* Ag1 Cs1 F6 Ga1 K1 [F-43m], Ba incorporated on the Cs sublattice, substituted fraction x = 1/4: rev-vdW-DF2 (remark: doubtful: it includes the strain energy of another functional's geometry) substitution energy -1.43 eV
* kyanite (Al2SiO5) [P-1], V substituting for Si (site 2 of 2), 1 in 4: r2SCAN substitution energy 2.20 eV